DFT results

AgTiS2 (P6_3/mmc, No. 194) by r2SCAN meta-GGA -> electrons per atom (filled shells, Ag 4d) 9.8, band centre from the Fermi level (filled shells, Ag 4d) -4.69 eV, electrons per atom (filled shells, Ti 3d) 2.8, band centre from the Fermi level (filled shells, Ti 3d) -3.21 eV, electrons per atom (filled shells, S 3p) 4.7, band centre from the Fermi level (filled shells, S 3p) -4.16 eV
K3NaOsO6 (R-3c, No. 167), 189Os Mössbauer spectrum by r2SCAN meta-GGA -> isomer shift against a source of ¹⁸⁹Ir (Os) -2.84 mm/s
BaIn3Ga (Cmcm) by r2SCAN meta-GGA -> bulk modulus 43 GPa
CuZnAs2O7 (P2_1/c, No. 14) by r2SCAN meta-GGA -> hole mass (normal to the bc plane) 27 m_e, hole mass (along b) 40 m_e, hole mass (along c) 44 m_e
Y2Cu3Si (Pmm2, No. 25) by r2SCAN meta-GGA -> mean Bader charge (Y) 1.72 e, mean Bader charge (Cu) -0.83 e, mean Bader charge (Si) -0.95 e
C20H36N4O10 (P-1, No. 2) by r2SCAN+rVV10 -> hole mass (at 13° from a) 39 m_e, hole mass (at 23° from [1−11]) 45 m_e
La6BiSe3S2 (C2/m, No. 12) by r2SCAN+rVV10 -> electrons per atom (filled shells, La 5d) 2.1, electrons per atom (filled shells, La 4f) 0.2, band centre from the Fermi level (filled shells, La 4f) -2.23 eV, electrons per atom (filled shells, Bi 6s) 1.5, band centre from the Fermi level (filled shells, Bi 6s) -10.95 eV, electrons per atom (filled shells, Bi 6p) 3.6
ScZnIn2 (Ama2, No. 40) by r2SCAN meta-GGA -> unscreened plasma energy of free electrons 4.34 eV, lowest plasmon 12.46 eV, plasmonic quality −ε1/ε2 at 633 nm 0.28, sunlight absorbed by an opaque piece 35 %, daylight through a 10 nm film 17 %, width of hyperbolic range 0.00 eV
K2PuO2F4 (C2/m) by r2SCAN meta-GGA -> volume 16.2 Å³/atom
Ti2VZn2 (C2/m, No. 12) by r2SCAN meta-GGA -> energy of formation -0.14 eV/atom
BaPt2Si4 (I4/mmm) by r2SCAN meta-GGA -> colour CIELAB (L*) 81, colour CIELAB (a*) -1, colour CIELAB (b*) 10, colour CIELAB (C*) 10
Pt8Zn (I4/mmm) by r2SCAN meta-GGA -> bulk modulus 258 GPa
Sc4Zn2Al5 (P2/m, No. 10) by r2SCAN meta-GGA -> width of hyperbolic range 0.00 eV, mean interband ε2 from 800 to 2500 nm 39
LiSrTeBr (R-3m, No. 166) by r2SCAN+rVV10 -> volume 31.0 Å³/atom
Co3Ge (Cmcm, No. 63) by r2SCAN meta-GGA -> volume 11.3 Å³/atom
Pt2Ga5 (C2/c, No. 15) by r2SCAN meta-GGA -> resistivity times mean free path along worst axis 33.7 ×10⁻¹⁶ Ω m²
Y6Fe2Au (Immm) by r2SCAN meta-GGA -> states at the Fermi level per eV per atom of its element (Y 4d) 0.85, states at the Fermi level per eV per atom of its element (Fe 3d) 0.53, states at the Fermi level per eV per atom of its element (Au 5d) 0.11
MgCdS2 (C2/m, No. 12) by r2SCAN meta-GGA -> electron density of states mass 0.52 m_e, effective density of conduction states at 300 K 9.5e+18 per cm³, distance to the next conduction band 1.80 eV, hole mass 0.57 m_e, hole density of states mass 0.92 m_e, effective density of valence states at 300 K 2.2e+19 per cm³
SrIrGe (P6_3/mmc, No. 194) by r2SCAN meta-GGA -> states at the Fermi level per eV per atom of its element (Sr 4d) 0.35, states at the Fermi level per eV per atom of its element (Ir 5d) 0.60, states at the Fermi level per eV per atom of its element (Ge 4s) 0.043, states at the Fermi level per eV per atom of its element (Ge 4p) 0.56
NpTeCl (Pmmn) by r2SCAN+rVV10 -> electron mass within layers 3.0 m_e, electron density of states mass 7.8 m_e, effective density of conduction states at 300 K 5.5e+20 per cm³, distance to the next conduction band of its spin 0.01 eV, hole mass 1.0 m_e, hole mass within layers 0.69 m_e
TlCaVCl6 (P312, No. 149) by r2SCAN+U+rVV10 -> electron mass (in the ab plane) 46 m_e, electron mass (along c) 8.0 m_e
Zr2Si2TeS (P4mm, No. 99) by r2SCAN meta-GGA -> volume 19.9 Å³/atom
PrPt4In (F-43m, No. 216) by r2SCAN meta-GGA (remark: 4f levels left out) -> computed band gap 0.00 eV
CaMg2Au2Ga2 (R-3m, No. 166) by r2SCAN meta-GGA -> interband ε2 (3 eV) 11, interband ε2 (5 eV) 5.8